Relaxed structures from a DFT study of these cases:
- a 2-atom Zn cluster on TiN(111), with a full layer of NH in the places of the next N
- a single Zn adatom on TiN(111), with a full layer of NH in the places of the next N
- a 3-atom Zn cluster on TiN(111), with a full layer of NH in the places of the next N
- a 4-atom Zn cluster on TiN(111), with a full layer of NH in the places of the next N
- a 5-atom Zn cluster on TiN(111), with a full layer of NH in the places of the next N
- a 6-atom Zn cluster on TiN(111), with a full layer of NH in the places of the next N

They can include metastable forms and reference structures, such as a clean host or a free molecule. Learned potentials proposed many of the starting structures, and made any amorphous part.

A slab (H12N48O12Ti48Zn4), relaxed in RPBE with the first 48 atoms held:
124
Lattice="10.3475 0 0 -5.1737 8.9612 0 0 0 28.9" pbc="T T F"
O 1.725 0 2
O 6.898 0 2
O -0.862 1.494 2
O 4.311 1.494 2
O 1.725 2.987 2
O 6.898 2.987 2
O -0.862 4.481 2
O 4.311 4.481 2
O -3.449 5.974 2
O 1.725 5.974 2
O -0.862 7.468 2
O 4.311 7.468 2
Ti 3.449 0 2.95
Ti 8.623 0 2.95
Ti 0.862 1.494 2.95
Ti 6.036 1.494 2.95
Ti -1.725 2.987 2.95
Ti 3.449 2.987 2.95
Ti 0.862 4.481 2.95
Ti 6.036 4.481 2.95
Ti -1.725 5.974 2.95
Ti 3.449 5.974 2.95
Ti -4.312 7.468 2.95
Ti 0.862 7.468 2.95
N 0 0 4.17
N 5.174 0 4.17
N 2.587 1.494 4.17
N 7.761 1.494 4.17
N 0 2.987 4.17
N 5.174 2.987 4.17
N -2.587 4.481 4.17
N 2.587 4.481 4.17
N 0 5.974 4.17
N 5.174 5.974 4.17
N -2.587 7.468 4.17
N 2.587 7.468 4.17
Ti 1.725 0 5.389
Ti 6.898 0 5.389
Ti -0.862 1.494 5.389
Ti 4.311 1.494 5.389
Ti 1.725 2.987 5.389
Ti 6.898 2.987 5.389
Ti -0.862 4.481 5.389
Ti 4.311 4.481 5.389
Ti -3.449 5.974 5.389
Ti 1.725 5.974 5.389
Ti -0.862 7.468 5.389
Ti 4.311 7.468 5.389
N 3.449 0 6.639
N 8.623 0 6.639
N 0.862 1.494 6.639
N 6.036 1.494 6.639
N -1.725 2.987 6.639
N 3.449 2.987 6.639
N 0.862 4.481 6.639
N 6.036 4.481 6.639
N -1.725 5.974 6.639
N 3.449 5.974 6.639
N -4.312 7.468 6.639
N 0.862 7.468 6.639
Ti -0.001 0 7.882
Ti 5.174 0.001 7.881
Ti 2.587 1.494 7.882
Ti 7.76 1.494 7.881
Ti -0.001 2.987 7.881
Ti 5.174 2.987 7.881
Ti -2.587 4.481 7.88
Ti 2.587 4.481 7.882
Ti 0 5.975 7.881
Ti 5.174 5.974 7.881
Ti -2.587 7.467 7.882
Ti 2.587 7.468 7.881
N 1.724 0 9.122
N 6.898 0 9.122
N -0.862 1.494 9.122
N 4.311 1.494 9.123
N 1.724 2.987 9.123
N 6.898 2.987 9.121
N -0.862 4.481 9.121
N 4.311 4.481 9.122
N -3.45 5.974 9.122
N 1.724 5.974 9.122
N -0.863 7.468 9.122
N 4.311 7.468 9.122
Ti 3.449 -0.001 10.374
Ti 8.622 0.002 10.374
Ti 0.862 1.494 10.373
Ti 6.035 1.494 10.372
Ti -1.726 2.987 10.37
Ti 3.45 2.987 10.374
Ti 0.863 4.481 10.373
Ti 6.036 4.481 10.372
Ti -1.726 5.972 10.373
Ti 3.449 5.976 10.372
Ti -4.312 7.469 10.372
Ti 0.861 7.467 10.372
N 0 0 11.471
N 5.174 0 11.47
N 2.587 1.494 11.471
N 7.76 1.494 11.47
N -0.001 2.987 11.47
N 5.175 2.987 11.471
N -2.586 4.481 11.47
N 2.587 4.481 11.471
N 0 5.974 11.471
N 5.173 5.975 11.469
N -2.587 7.468 11.47
N 2.587 7.468 11.471
H 10.345 0.001 12.491
H 2.588 1.492 12.491
H 7.756 1.5 12.491
H -0.004 2.988 12.491
H 5.178 2.992 12.491
H 2.587 4.482 12.491
H 7.758 4.471 12.491
H -0.006 5.972 12.491
H 5.164 5.982 12.489
H -2.585 7.461 12.491
H 2.583 7.471 12.491
H 0.007 8.96 12.491
Zn 7.124 3.036 15.651
Zn 5.936 0.598 16.302
Zn 4.986 2.991 17.481
Zn 7.514 1.953 18.191

A slab (H12N48O12Ti48Zn4), relaxed in PBEsol with the first 48 atoms held:
124
Lattice="10.3475 0 0 -5.1737 8.9612 0 0 0 28.9" pbc="T T F"
O 1.725 0 2
O 6.898 0 2
O -0.862 1.494 2
O 4.311 1.494 2
O 1.725 2.987 2
O 6.898 2.987 2
O -0.862 4.481 2
O 4.311 4.481 2
O -3.449 5.974 2
O 1.725 5.974 2
O -0.862 7.468 2
O 4.311 7.468 2
Ti 3.449 0 2.95
Ti 8.623 0 2.95
Ti 0.862 1.494 2.95
Ti 6.036 1.494 2.95
Ti -1.725 2.987 2.95
Ti 3.449 2.987 2.95
Ti 0.862 4.481 2.95
Ti 6.036 4.481 2.95
Ti -1.725 5.974 2.95
Ti 3.449 5.974 2.95
Ti -4.312 7.468 2.95
Ti 0.862 7.468 2.95
N 0 0 4.17
N 5.174 0 4.17
N 2.587 1.494 4.17
N 7.761 1.494 4.17
N 0 2.987 4.17
N 5.174 2.987 4.17
N -2.587 4.481 4.17
N 2.587 4.481 4.17
N 0 5.974 4.17
N 5.174 5.974 4.17
N -2.587 7.468 4.17
N 2.587 7.468 4.17
Ti 1.725 0 5.389
Ti 6.898 0 5.389
Ti -0.862 1.494 5.389
Ti 4.311 1.494 5.389
Ti 1.725 2.987 5.389
Ti 6.898 2.987 5.389
Ti -0.862 4.481 5.389
Ti 4.311 4.481 5.389
Ti -3.449 5.974 5.389
Ti 1.725 5.974 5.389
Ti -0.862 7.468 5.389
Ti 4.311 7.468 5.389
N 3.45 0 6.592
N 8.622 0.002 6.593
N 0.863 1.495 6.592
N 6.036 1.494 6.596
N -1.724 2.987 6.596
N 3.451 2.987 6.593
N 0.863 4.48 6.592
N 6.036 4.481 6.596
N -1.726 5.973 6.593
N 3.45 5.975 6.592
N -4.312 7.468 6.592
N 0.861 7.468 6.592
Ti 0.003 0.003 7.8
Ti 2.588 1.49 7.801
Ti 7.758 1.499 7.814
Ti 0.008 2.987 7.806
Ti 5.18 2.987 7.814
Ti 2.588 4.485 7.8
Ti 7.758 4.476 7.814
Ti 0.003 5.972 7.8
Ti 5.17 5.981 7.806
Ti -2.591 7.469 7.8
Ti 2.583 7.467 7.8
Ti -0.004 8.955 7.806
N 1.725 0 9.017
N -0.857 1.496 9.011
N 4.311 1.488 9.011
N 1.731 2.987 9.015
N 6.899 2.987 9.039
N -0.857 4.479 9.011
N 4.311 4.487 9.011
N 1.725 5.974 9.017
N 6.894 5.978 9.011
N -0.865 7.463 9.015
N 4.308 7.474 9.015
N 1.72 8.958 9.011
Ti 3.45 0.009 10.238
Ti 0.854 1.49 10.239
Ti 6.028 1.479 10.229
Ti -1.707 2.987 10.229
Ti 3.427 2.987 10.2
Ti 0.854 4.485 10.239
Ti 6.028 4.496 10.229
Ti -1.713 5.994 10.2
Ti 3.451 5.966 10.239
Ti -4.304 7.463 10.239
Ti 0.87 7.474 10.238
Ti 3.461 8.942 10.199
N 10.341 0.002 11.306
N 2.592 1.499 11.306
N 0.003 2.987 11.312
N 2.592 4.476 11.306
N -0.007 5.973 11.306
N 5.173 5.977 11.312
N -2.584 7.461 11.306
N 2.589 7.475 11.306
N -0.001 8.959 11.312
N 7.753 1.507 11.356
N 5.189 2.988 11.356
N 7.753 4.468 11.356
H 8.026 1.036 12.232
H 4.644 2.987 12.232
H -2.321 4.94 12.232
H 5.205 0.054 12.337
H 2.555 1.5 12.329
H -0.063 2.986 12.337
H 2.555 4.473 12.33
H 5.204 5.92 12.337
H 0.009 6.005 12.33
H 2.606 7.445 12.33
H -2.566 7.491 12.33
H 5.181 8.929 12.33
Zn 6.899 2.988 12.673
Zn 6.164 1.709 14.92
Zn 8.364 2.976 14.927
Zn 6.167 4.249 14.931

A slab (H12N48O12Ti48Zn5), relaxed in r2SCAN+rVV10 with the first 48 atoms held:
125
Lattice="10.3475 0 0 -5.1737 8.9612 0 0 0 28.9" pbc="T T F"
O 1.725 0 2
O 6.898 0 2
O -0.862 1.494 2
O 4.311 1.494 2
O 1.725 2.987 2
O 6.898 2.987 2
O -0.862 4.481 2
O 4.311 4.481 2
O -3.449 5.974 2
O 1.725 5.974 2
O -0.862 7.468 2
O 4.311 7.468 2
Ti 3.449 0 2.95
Ti 8.623 0 2.95
Ti 0.862 1.494 2.95
Ti 6.036 1.494 2.95
Ti -1.725 2.987 2.95
Ti 3.449 2.987 2.95
Ti 0.862 4.481 2.95
Ti 6.036 4.481 2.95
Ti -1.725 5.974 2.95
Ti 3.449 5.974 2.95
Ti -4.312 7.468 2.95
Ti 0.862 7.468 2.95
N 0 0 4.17
N 5.174 0 4.17
N 2.587 1.494 4.17
N 7.761 1.494 4.17
N 0 2.987 4.17
N 5.174 2.987 4.17
N -2.587 4.481 4.17
N 2.587 4.481 4.17
N 0 5.974 4.17
N 5.174 5.974 4.17
N -2.587 7.468 4.17
N 2.587 7.468 4.17
Ti 1.725 0 5.389
Ti 6.898 0 5.389
Ti -0.862 1.494 5.389
Ti 4.311 1.494 5.389
Ti 1.725 2.987 5.389
Ti 6.898 2.987 5.389
Ti -0.862 4.481 5.389
Ti 4.311 4.481 5.389
Ti -3.449 5.974 5.389
Ti 1.725 5.974 5.389
Ti -0.862 7.468 5.389
Ti 4.311 7.468 5.389
N 3.448 0.001 6.609
N 8.62 0.002 6.609
N 0.864 1.493 6.609
N 6.035 1.497 6.612
N -1.721 2.988 6.609
N 3.45 2.988 6.616
N 0.866 4.482 6.611
N 6.037 4.48 6.614
N -1.722 5.973 6.61
N 3.449 5.976 6.614
N 0.861 7.471 6.61
N 6.035 7.465 6.61
Ti 5.167 0.006 7.833
Ti 10.342 0.001 7.828
Ti 2.584 1.487 7.841
Ti 7.761 1.503 7.832
Ti 0.007 2.985 7.832
Ti -2.573 4.48 7.84
Ti 0.006 5.98 7.832
Ti 5.171 5.966 7.849
Ti -2.583 7.463 7.83
Ti 2.58 7.481 7.838
Ti 5.17 2.996 7.852
Ti 2.598 4.482 7.851
N -0.863 1.496 9.049
N 1.728 2.983 9.05
N -3.443 5.97 9.044
N 1.726 5.98 9.049
N 4.306 7.47 9.042
N -3.451 8.957 9.045
N 6.893 0.01 9.051
N 4.307 1.495 9.053
N 6.902 2.993 9.052
N -0.853 4.481 9.052
N 4.311 4.479 9.082
N -0.86 7.469 9.051
Ti 0.84 4.482 10.249
Ti -4.298 7.494 10.241
Ti 3.458 0.005 10.292
Ti 8.633 0 10.288
Ti 0.863 1.502 10.288
Ti 6.051 1.475 10.251
Ti 3.437 2.966 10.29
Ti 8.618 2.986 10.295
Ti 6.062 4.488 10.281
Ti -1.73 5.983 10.291
Ti 3.442 5.999 10.279
Ti 0.865 7.463 10.292
N -5.172 8.957 11.346
N 5.177 0.006 11.359
N 2.58 1.484 11.366
N 7.756 1.496 11.359
N 0.005 2.991 11.357
N 5.163 3.01 11.449
N -2.581 4.485 11.365
N 2.603 4.481 11.427
N 0.006 5.971 11.357
N 5.171 5.968 11.394
N -2.593 7.468 11.353
N 2.587 7.473 11.359
H 5.446 6.462 12.246
H 5.488 2.484 12.261
H 2.014 4.503 12.261
H 0.015 0.007 12.366
H 7.799 1.428 12.374
H 2.565 1.469 12.382
H -0.034 2.957 12.371
H 7.745 4.482 12.381
H -0.043 5.975 12.371
H -2.611 7.498 12.371
H 2.611 7.462 12.379
H 0.018 8.922 12.374
Zn 4.302 4.459 12.65
Zn 4.428 5.822 14.621
Zn 3.646 8.326 14.724
Zn -4.229 7.807 14.783
Zn 4.665 7.24 16.792

A slab (H12N48O12Ti48Zn5), relaxed in r2SCAN+rVV10 with the first 48 atoms held:
125
Lattice="10.3475 0 0 -5.1737 8.9612 0 0 0 28.9" pbc="T T F"
O 1.725 0 2
O 6.898 0 2
O -0.862 1.494 2
O 4.311 1.494 2
O 1.725 2.987 2
O 6.898 2.987 2
O -0.862 4.481 2
O 4.311 4.481 2
O -3.449 5.974 2
O 1.725 5.974 2
O -0.862 7.468 2
O 4.311 7.468 2
Ti 3.449 0 2.95
Ti 8.623 0 2.95
Ti 0.862 1.494 2.95
Ti 6.036 1.494 2.95
Ti -1.725 2.987 2.95
Ti 3.449 2.987 2.95
Ti 0.862 4.481 2.95
Ti 6.036 4.481 2.95
Ti -1.725 5.974 2.95
Ti 3.449 5.974 2.95
Ti -4.312 7.468 2.95
Ti 0.862 7.468 2.95
N 0 0 4.17
N 5.174 0 4.17
N 2.587 1.494 4.17
N 7.761 1.494 4.17
N 0 2.987 4.17
N 5.174 2.987 4.17
N -2.587 4.481 4.17
N 2.587 4.481 4.17
N 0 5.974 4.17
N 5.174 5.974 4.17
N -2.587 7.468 4.17
N 2.587 7.468 4.17
Ti 1.725 0 5.389
Ti 6.898 0 5.389
Ti -0.862 1.494 5.389
Ti 4.311 1.494 5.389
Ti 1.725 2.987 5.389
Ti 6.898 2.987 5.389
Ti -0.862 4.481 5.389
Ti 4.311 4.481 5.389
Ti -3.449 5.974 5.389
Ti 1.725 5.974 5.389
Ti -0.862 7.468 5.389
Ti 4.311 7.468 5.389
N 3.45 0 6.606
N 8.623 0 6.606
N 0.863 1.494 6.606
N 6.036 1.493 6.606
N -1.724 2.988 6.606
N 3.449 2.988 6.606
N 0.862 4.482 6.606
N 6.036 4.481 6.606
N -1.724 5.975 6.606
N 3.449 5.974 6.606
N -4.311 7.468 6.606
N 0.862 7.467 6.607
Ti 0 0.001 7.821
Ti 5.173 -0.001 7.825
Ti 2.587 1.493 7.822
Ti 7.761 1.494 7.821
Ti 0 2.987 7.822
Ti 5.174 2.988 7.821
Ti -2.587 4.48 7.822
Ti 2.587 4.482 7.824
Ti 0 5.975 7.827
Ti 5.173 5.974 7.822
Ti -2.586 7.468 7.824
Ti 2.586 7.467 7.825
N 1.725 0.001 9.046
N 6.899 0.001 9.044
N -0.861 1.495 9.045
N 4.311 1.493 9.045
N 1.725 2.985 9.043
N 6.899 2.989 9.045
N -0.863 4.479 9.045
N 4.312 4.481 9.046
N 1.726 5.975 9.049
N 6.896 5.973 9.043
N -0.863 7.47 9.049
N 4.311 7.467 9.045
Ti 8.624 0.006 10.273
Ti 0.864 1.493 10.283
Ti 6.04 1.498 10.273
Ti -1.723 2.991 10.28
Ti 3.452 2.983 10.274
Ti 0.864 4.478 10.275
Ti 6.035 4.482 10.283
Ti -1.728 5.975 10.275
Ti 3.448 5.973 10.288
Ti 0.863 7.469 10.284
Ti 6.031 7.469 10.274
Ti -1.725 8.96 10.288
N 5.178 0.003 11.346
N 10.346 0 11.347
N 7.761 1.495 11.347
N 0.001 2.988 11.347
N 5.174 2.986 11.347
N -2.587 4.482 11.347
N 2.587 4.476 11.344
N -0.001 5.972 11.341
N -2.591 7.465 11.345
N 2.587 7.473 11.346
N 2.588 1.494 11.35
N 5.174 5.976 11.35
H 5.208 0.092 12.363
H 2.58 1.517 12.369
H 7.761 1.494 12.362
H 0.002 2.97 12.366
H 5.161 2.989 12.363
H 2.606 4.393 12.362
H 7.745 4.475 12.366
H -0.031 5.92 12.361
H 5.197 5.98 12.369
H -2.672 7.44 12.362
H 2.649 7.543 12.363
H -5.166 8.951 12.363
Zn 0.82 7.392 14.245
Zn 3.122 6.038 14.341
Zn -1.504 8.708 14.341
Zn 0.905 4.575 14.363
Zn -1.662 6.057 14.364

A slab (H12N48O12Ti48Zn5), relaxed in r2SCAN+rVV10 with the first 48 atoms held:
125
Lattice="10.3475 0 0 -5.1737 8.9612 0 0 0 28.9" pbc="T T F"
O 1.725 0 2
O 6.898 0 2
O -0.862 1.494 2
O 4.311 1.494 2
O 1.725 2.987 2
O 6.898 2.987 2
O -0.862 4.481 2
O 4.311 4.481 2
O -3.449 5.974 2
O 1.725 5.974 2
O -0.862 7.468 2
O 4.311 7.468 2
Ti 3.449 0 2.95
Ti 8.623 0 2.95
Ti 0.862 1.494 2.95
Ti 6.036 1.494 2.95
Ti -1.725 2.987 2.95
Ti 3.449 2.987 2.95
Ti 0.862 4.481 2.95
Ti 6.036 4.481 2.95
Ti -1.725 5.974 2.95
Ti 3.449 5.974 2.95
Ti -4.312 7.468 2.95
Ti 0.862 7.468 2.95
N 0 0 4.17
N 5.174 0 4.17
N 2.587 1.494 4.17
N 7.761 1.494 4.17
N 0 2.987 4.17
N 5.174 2.987 4.17
N -2.587 4.481 4.17
N 2.587 4.481 4.17
N 0 5.974 4.17
N 5.174 5.974 4.17
N -2.587 7.468 4.17
N 2.587 7.468 4.17
Ti 1.725 0 5.389
Ti 6.898 0 5.389
Ti -0.862 1.494 5.389
Ti 4.311 1.494 5.389
Ti 1.725 2.987 5.389
Ti 6.898 2.987 5.389
Ti -0.862 4.481 5.389
Ti 4.311 4.481 5.389
Ti -3.449 5.974 5.389
Ti 1.725 5.974 5.389
Ti -0.862 7.468 5.389
Ti 4.311 7.468 5.389
N 3.449 0 6.603
N 8.623 0 6.605
N 0.862 1.494 6.604
N 6.036 1.494 6.604
N -1.724 2.988 6.605
N 3.449 2.987 6.604
N 0.862 4.482 6.605
N 6.036 4.48 6.604
N -1.724 5.974 6.604
N 3.45 5.975 6.604
N -4.311 7.468 6.604
N 0.863 7.469 6.604
Ti 0.001 0.001 7.823
Ti 5.173 0.001 7.82
Ti 2.587 1.494 7.82
Ti 7.76 1.494 7.822
Ti 0.001 2.988 7.821
Ti 5.173 2.987 7.821
Ti -2.587 4.482 7.822
Ti 2.588 4.481 7.821
Ti 0 5.976 7.822
Ti 5.173 5.974 7.821
Ti -2.586 7.469 7.823
Ti 2.588 7.468 7.821
N 1.723 -0.001 9.044
N 6.899 0 9.042
N -0.862 1.495 9.044
N 4.311 1.494 9.04
N 1.724 2.988 9.042
N 6.9 2.989 9.043
N -0.862 4.481 9.043
N 4.311 4.483 9.044
N -3.449 5.975 9.043
N 1.726 5.974 9.044
N -0.863 7.466 9.044
N 4.311 7.467 9.044
Ti 8.622 0.001 10.278
Ti 0.861 1.492 10.278
Ti 6.038 1.499 10.272
Ti -1.724 2.988 10.281
Ti 3.451 2.991 10.272
Ti 0.864 4.48 10.279
Ti 6.038 4.484 10.274
Ti -1.722 5.974 10.279
Ti 3.449 5.975 10.283
Ti 0.863 7.468 10.276
Ti 6.035 7.467 10.279
Ti -1.726 8.959 10.269
N 5.172 0.002 11.336
N 2.588 1.492 11.336
N 7.759 1.495 11.343
N 0.002 2.987 11.346
N 5.174 2.988 11.344
N -2.586 4.483 11.345
N 2.588 4.479 11.346
N 0.001 5.973 11.343
N 5.175 5.974 11.348
N -2.586 7.468 11.345
N 2.586 7.47 11.348
N 5.173 8.96 11.344
H 5.176 0.018 12.357
H 2.601 1.52 12.357
H 7.769 1.481 12.363
H 0.001 2.991 12.364
H 5.196 3.024 12.363
H 2.571 4.487 12.365
H 7.762 4.472 12.361
H 0.003 5.959 12.362
H 5.163 5.969 12.364
H -2.61 7.43 12.363
H 2.59 7.474 12.366
H 5.162 8.949 12.364
Zn -1.724 8.95 14.303
Zn 5.928 1.345 14.367
Zn 1.144 1.365 14.386
Zn 3.396 2.818 14.382
Zn 0.616 7.638 14.385

A slab (H12N48O12Ti48Zn5, net moment 0.7 μB), relaxed in r2SCAN+rVV10 with the first 48 atoms held:
125
Lattice="10.3475 0 0 -5.1737 8.9612 0 0 0 28.9" pbc="T T F"
O 1.725 0 2
O 6.898 0 2
O -0.862 1.494 2
O 4.311 1.494 2
O 1.725 2.987 2
O 6.898 2.987 2
O -0.862 4.481 2
O 4.311 4.481 2
O -3.449 5.974 2
O 1.725 5.974 2
O -0.862 7.468 2
O 4.311 7.468 2
Ti 3.449 0 2.95
Ti 8.623 0 2.95
Ti 0.862 1.494 2.95
Ti 6.036 1.494 2.95
Ti -1.725 2.987 2.95
Ti 3.449 2.987 2.95
Ti 0.862 4.481 2.95
Ti 6.036 4.481 2.95
Ti -1.725 5.974 2.95
Ti 3.449 5.974 2.95
Ti -4.312 7.468 2.95
Ti 0.862 7.468 2.95
N 0 0 4.17
N 5.174 0 4.17
N 2.587 1.494 4.17
N 7.761 1.494 4.17
N 0 2.987 4.17
N 5.174 2.987 4.17
N -2.587 4.481 4.17
N 2.587 4.481 4.17
N 0 5.974 4.17
N 5.174 5.974 4.17
N -2.587 7.468 4.17
N 2.587 7.468 4.17
Ti 1.725 0 5.389
Ti 6.898 0 5.389
Ti -0.862 1.494 5.389
Ti 4.311 1.494 5.389
Ti 1.725 2.987 5.389
Ti 6.898 2.987 5.389
Ti -0.862 4.481 5.389
Ti 4.311 4.481 5.389
Ti -3.449 5.974 5.389
Ti 1.725 5.974 5.389
Ti -0.862 7.468 5.389
Ti 4.311 7.468 5.389
N 3.447 -0.001 6.605
N 8.62 0.002 6.604
N 0.863 1.492 6.605
N 6.034 1.497 6.609
N -1.722 2.988 6.605
N 3.45 2.987 6.612
N 0.867 4.481 6.608
N 6.037 4.479 6.611
N -1.723 5.972 6.605
N 3.448 5.975 6.611
N 0.861 7.471 6.605
N 6.034 7.464 6.606
Ti 5.165 0.004 7.823
Ti 2.582 1.485 7.831
Ti 7.761 1.501 7.822
Ti 0.006 2.983 7.822
Ti 5.169 2.994 7.844
Ti -2.575 4.477 7.83
Ti 2.597 4.48 7.843
Ti 0.004 5.979 7.822
Ti 5.169 5.964 7.84
Ti -2.585 7.46 7.819
Ti 2.579 7.478 7.828
Ti 5.167 8.959 7.817
N 6.893 0.008 9.047
N -0.863 1.495 9.046
N 1.728 2.982 9.048
N 6.901 2.991 9.049
N -0.855 4.48 9.048
N -3.444 5.969 9.042
N 1.726 5.979 9.046
N -0.862 7.468 9.047
N 4.305 7.469 9.04
N -3.451 8.956 9.043
N 4.306 1.494 9.05
N 4.311 4.478 9.08
Ti 6.051 1.471 10.241
Ti 0.836 4.479 10.239
Ti -4.3 7.491 10.232
Ti 3.457 0.003 10.283
Ti 0.861 1.5 10.279
Ti 3.434 2.961 10.282
Ti 8.616 2.983 10.286
Ti 6.062 4.486 10.273
Ti -1.732 5.981 10.282
Ti 3.439 5.998 10.271
Ti 0.863 7.46 10.283
Ti 3.458 8.958 10.278
N -2.594 7.467 11.346
N 5.176 8.955 11.341
N 5.177 0.006 11.352
N 2.58 1.483 11.361
N 7.755 1.495 11.353
N 0.004 2.991 11.35
N 5.163 3.008 11.447
N -2.58 4.484 11.359
N 2.601 4.481 11.426
N 0.006 5.97 11.35
N 5.171 5.969 11.391
N 2.585 7.473 11.353
H 5.448 6.465 12.241
H 5.496 2.476 12.252
H 2.006 4.51 12.253
H 0.018 0.009 12.36
H 7.799 1.433 12.367
H 2.566 1.47 12.377
H -0.032 2.966 12.365
H 7.753 4.487 12.375
H -0.041 5.979 12.364
H -2.605 7.502 12.363
H 2.607 7.465 12.373
H 0.022 8.925 12.367
Zn 4.303 4.457 12.627
Zn 4.423 5.741 14.654
Zn -4.25 7.75 14.81
Zn 3.616 8.243 14.753
Zn 4.649 7.159 16.815

A slab (H12N48O12Ti48Zn5), relaxed in RPBE with the first 48 atoms held:
125
Lattice="10.3475 0 0 -5.1737 8.9612 0 0 0 28.9" pbc="T T F"
O 1.725 0 2
O 6.898 0 2
O -0.862 1.494 2
O 4.311 1.494 2
O 1.725 2.987 2
O 6.898 2.987 2
O -0.862 4.481 2
O 4.311 4.481 2
O -3.449 5.974 2
O 1.725 5.974 2
O -0.862 7.468 2
O 4.311 7.468 2
Ti 3.449 0 2.95
Ti 8.623 0 2.95
Ti 0.862 1.494 2.95
Ti 6.036 1.494 2.95
Ti -1.725 2.987 2.95
Ti 3.449 2.987 2.95
Ti 0.862 4.481 2.95
Ti 6.036 4.481 2.95
Ti -1.725 5.974 2.95
Ti 3.449 5.974 2.95
Ti -4.312 7.468 2.95
Ti 0.862 7.468 2.95
N 0 0 4.17
N 5.174 0 4.17
N 2.587 1.494 4.17
N 7.761 1.494 4.17
N 0 2.987 4.17
N 5.174 2.987 4.17
N -2.587 4.481 4.17
N 2.587 4.481 4.17
N 0 5.974 4.17
N 5.174 5.974 4.17
N -2.587 7.468 4.17
N 2.587 7.468 4.17
Ti 1.725 0 5.389
Ti 6.898 0 5.389
Ti -0.862 1.494 5.389
Ti 4.311 1.494 5.389
Ti 1.725 2.987 5.389
Ti 6.898 2.987 5.389
Ti -0.862 4.481 5.389
Ti 4.311 4.481 5.389
Ti -3.449 5.974 5.389
Ti 1.725 5.974 5.389
Ti -0.862 7.468 5.389
Ti 4.311 7.468 5.389
N 3.449 0 6.639
N 8.623 0 6.639
N 0.862 1.494 6.639
N 6.036 1.494 6.639
N -1.725 2.987 6.639
N 3.449 2.987 6.639
N 0.862 4.481 6.639
N 6.036 4.481 6.639
N -1.724 5.974 6.639
N 3.449 5.974 6.639
N -4.311 7.468 6.639
N 0.862 7.468 6.639
Ti 0 0 7.881
Ti 2.587 1.492 7.881
Ti 7.76 1.493 7.882
Ti 0 2.988 7.881
Ti 5.174 2.987 7.881
Ti -2.587 4.481 7.881
Ti 2.586 4.481 7.881
Ti 0 5.974 7.881
Ti 5.173 5.974 7.881
Ti -2.586 7.467 7.881
Ti 2.586 7.468 7.881
Ti 0 8.96 7.881
N 1.724 0 9.121
N 6.898 0 9.122
N -0.862 1.494 9.122
N 4.312 1.493 9.121
N 1.725 2.986 9.121
N 6.899 2.987 9.122
N -0.863 4.48 9.121
N 4.311 4.48 9.121
N 1.725 5.974 9.121
N 6.897 5.974 9.121
N -0.862 7.468 9.121
N 4.311 7.468 9.121
Ti 3.449 0 10.373
Ti 0.862 1.494 10.373
Ti 6.035 1.493 10.373
Ti -1.725 2.987 10.373
Ti 3.448 2.988 10.372
Ti 0.862 4.481 10.371
Ti 6.036 4.48 10.373
Ti -1.724 5.974 10.371
Ti 3.45 5.974 10.373
Ti -4.311 7.467 10.372
Ti 0.862 7.468 10.373
Ti 3.449 8.96 10.373
N 0 -0.001 11.469
N 5.174 0 11.472
N 2.587 1.493 11.47
N 7.761 1.494 11.47
N 0 2.987 11.47
N 5.173 2.987 11.469
N -2.587 4.481 11.47
N 2.587 4.479 11.472
N 0 5.974 11.472
N 5.173 5.974 11.47
N -2.588 7.467 11.472
N 2.587 7.468 11.472
H 5.172 0.003 12.493
H 2.588 1.493 12.491
H 7.759 1.491 12.491
H 0.006 2.992 12.491
H 5.171 2.984 12.489
H -2.585 4.488 12.491
H 2.584 4.477 12.493
H -0.001 5.971 12.493
H 5.173 5.974 12.491
H -2.589 7.463 12.493
H 2.59 7.467 12.493
H 5.171 8.957 12.489
Zn 0.328 6.551 16.119
Zn 2.041 4.031 16.212
Zn 3.31 6.767 16.221
Zn 4.174 0.263 16.263
Zn -2.713 6.74 16.254
